Simulation summary

- amorphous SiO2 with 4.1 Si-CH3 per nm², reaction MoCl5 → MoCl4* + Cl* (opening one of the surface's Si-O bonds), 1.45 nm² cell: HSE06-D3(BJ)//r²SCAN+rVV10 (remark: not checked against measurements; may include the release of crowding strain; one patch of a glass that a learned potential made; the slab may have a lower form) reaction energy (from the separated reactants to the adsorbed products) 0.99 eV
- α-Al2O3 [R-3c], Cl_O-O_i, charge -1, atom: Cl with 4 Al at 2.12 to 2.44 Å and 6 O at 2.56 to 2.72 Å, part of the defect: r²SCAN ΔSCF (remark: such values missed their lab check, which had only other elements) core-level Cl 2p binding-energy shift (relative to Cl on O's site at charge +1) -1.03 eV, initial-state part of the Cl 2p shift (relative to Cl on O's site at charge +1) -1.01 eV, final-state (screening) part of the Cl 2p shift (relative to Cl on O's site at charge +1) -0.02 eV
- bare TiSi2 (001) substrate (C54 phase), Si atom (in Cl2HSi; bonded to H and 2 Cl, and to Si of the surface) of reacted SiHCl3 (split into Cl2HSi (on Si and Ti) and Cl (on Ti)), adsorbed at an areal density of 0.64/nm²: RPBE ΔSCF on r²SCAN+rVV10 geometries (remark: its lab check passed, but had no case like this; the thin slab distorts; the surface is metastable, as it has a lower form; other products may be lower) core-level Si 2p3/2 binding energy (from the Fermi level, calibrated to one measured line) 101.58 eV, core-level Si 2p3/2 binding-energy shift (relative to the substrate's own line) 2.50 eV
- Si dangling bond with two C back-bonds and one N back-bond near the nitridated SiO<sub>2</sub>/4H-SiC(11-20) interface, 0.6 Å into the 4H-SiC from interface 1, total charge 0, reaction: Si-H + H2O → Si-OH + H2: r²SCAN+rVV10 (remark: one path at one site in one model; not checked against measurements) forward barrier 1.04 eV, reverse barrier 1.49 eV, reaction energy (final less initial state) -0.45 eV